Calculated properties

| formula | case | method | remark | length of the activated jump [Å] | largest net host-atom displacement for the hop across the barrier [Å] | activation energy for that single hop out of the shallower well (coarser computational settings) [eV] | barrier height of that single hop above the lower of its two minima, at coarser numerical settings [eV] |
|---|---|---|---|---|---|---|---|
| Si$_{42}$C$_{10}$O$_{64}$ model of amorphous silicon oxycarbide containing 9 at.% carbon and no hydrogen | one CH4 molecule, at one cell's limiting aperture, a ring window of 9 Si and 9 O atoms, centered 2.44 Å from the closest atom of the undeformed glass, nearest contact H–O 2.21 Å | r2SCAN+rVV10 | the glass is a bond-switching model | 5.5 | 0.1 | 0.64 | 0.91 |
| non-crystalline SiO$_2$ | one Ne atom, at one cell's limiting aperture, a ring window of 7 Si and 7 O atoms, centered 2.05 Å from the closest atom of the undeformed glass, nearest contact Ne–O 2.49 Å | r2SCAN+rVV10 | a learned potential made the glass | 5.1 | 0.1 | 0.33 | 0.40 |
| amorphous C$_{96}$H$_{54}$ (a-C:H, [H] = 36 at.%) | one CH4 molecule, at one supercell's bottleneck, with a closest H–H contact of 1.74 Å and its centre 1.65 Å from the nearest atom of the empty host | r2SCAN+rVV10 | the glass is a bond-switching model | 5.7 | 0.4 | 1.70 | 2.57 |
| non-crystalline SiBCN with 8 atom % H (represented by Si$_{28}$B$_{24}$N$_{54}$C$_8$H$_{10}$) | one Kr atom, at the bottleneck window of one cell, a ring made up of 3 Si, 4 B, 1 C and 6 N, centered 1.44 Å from the nearest atom of the guest-free glass, shortest contact r(Kr···H) = 2.46 Å | r2SCAN+rVV10 | the glass is a bond-switching model; bonds of the glass change | 5.4 | 1.4 | 0.54 | 3.82 |
| non-crystalline HfO$_2$ | one Ar atom, at one cell's limiting aperture, a ring window of 4 Hf and 4 O atoms, centered 1.78 Å from the closest atom of the undeformed glass, nearest contact Ar–O 2.40 Å | r2SCAN+rVV10 | a learned potential made the glass; bonds of the glass change; a lower path may be missing | 3.4 | 1.3 | 1.25 | 1.44 |
| porous organosilicate glass (SiCOH) with a CH3:Si ratio of 2:3 (Si$_{27}$C$_{18}$O$_{45}$H$_{54}$ model) | one CO molecule, at the bottleneck of one simulation cell, centered 3.03 Å from the nearest atom of the unperturbed glass, shortest guest–host contact O···H 2.97 Å | r2SCAN+rVV10 | the glass is a bond-switching model; the gas only turns or shifts at the saddle; the top is approximate, as no saddle converged | 0.3 | 0.1 | 0.04 | 0.04 |
| hydrogenated amorphous silicon, with 10% H (modelled as H12Si108) | one CO molecule, at one cell's bottleneck, in a ring of 11 Si atoms, centred 1.27 Å from the nearest atom of the undisturbed glass, closest contact C to H 2.22 Å | r2SCAN+rVV10 | a learned potential made the glass; for the intact gas, which may also react with the glass; the gas is partly an ion, which semilocal DFT favours | 1.9 | 0.6 | 0.09 | 0.65 |
| non-crystalline Al$_2$O$_3$ | one Kr atom, at one cell's limiting aperture, a ring window of 5 Al and 5 O atoms, centered 1.22 Å from the closest atom of the undeformed glass, nearest contact Kr–O 2.44 Å | r2SCAN+rVV10 | a learned potential made the glass; bonds of the glass change | 3.5 | 0.6 | 0.91 | 1.79 |
| low-k organosilicate glass (SiCOH) with a 1:3 CH3:Si ratio (Si$_{30}$C$_{10}$O$_{55}$H$_{30}$ supercell) | one CH4 molecule, at one supercell's bottleneck, with a closest H–H contact of 2.01 Å and its centre 1.27 Å from the nearest atom of the empty host | r2SCAN+rVV10 | the glass is a bond-switching model | 3.0 | 1.6 | 0.21 | 0.49 |
| P-doped silica glass (PSG, atomic P/Si = 1/8, Si$_{32}$P$_4$O$_{74}$ supercell) | one Ar atom, passing through a ring of 8 Si, 2 P and 10 O at one periodic cell's bottleneck, centred 2.11 Å from the nearest atom of the undisturbed structure, closest contact 2.81 Å between Ar of the gas and O of the glass | r2SCAN+rVV10 | the glass is a bond-switching model | 5.5 | 0.4 | 0.96 | 1.23 |
| amorphous organosilicate dielectric (SiCOH) containing one -CH3 group per silicon atom (simulated as Si$_{22}$C$_{22}$O$_{33}$H$_{66}$) | one NH3 molecule, at one supercell's bottleneck, with a closest H–H contact of 2.10 Å and its centre 1.51 Å from the nearest atom of the empty host | r2SCAN+rVV10 | the glass is a bond-switching model; one of the path's saddles is unconfirmed, so the barrier may be too low | 3.2 | 1.7 | 0.20 | 0.21 |
| amorphous Si$_{36}$N$_{22}$C$_{28}$H$_{54}$ (SiCN:H, [H] = 39 at.%) | one triplet O2 molecule, at the bottleneck of one simulation cell, centered 2.02 Å from the nearest atom of the unperturbed glass, shortest guest–host contact O···H 2.09 Å | r2SCAN+rVV10 | the glass is a bond-switching model; the search can miss sites where the gas takes an electron or reacts | 8.6 | 0.3 | 0.38 | 0.42 |
| non-crystalline Si$_4$O$_5$N$_2$ | one CH4 molecule, passing through a ring of 6 Si, 1 N and 5 O at one periodic cell's bottleneck, centred 2.07 Å from the nearest atom of the undisturbed structure, closest contact 1.82 Å between H of the gas and O of the glass | r2SCAN+rVV10 | a learned potential made the glass | 4.8 | 0.4 | 2.41 | 3.27 |
| BPSG with an atomic ratio B:P:Si = 3:2:14 (modeled as Si$_{28}$B$_6$P$_4$O$_{75}$) | one triplet O2 molecule, at one cell's bottleneck, in a ring of 9 Si, 2 B and 11 O atoms, centred 2.05 Å from the nearest atom of the undisturbed glass, closest contact O to B 2.48 Å | r2SCAN+rVV10 | the glass is a bond-switching model; the search can miss sites where the gas takes an electron or reacts | 4.2 | 0.6 | 0.34 | 0.69 |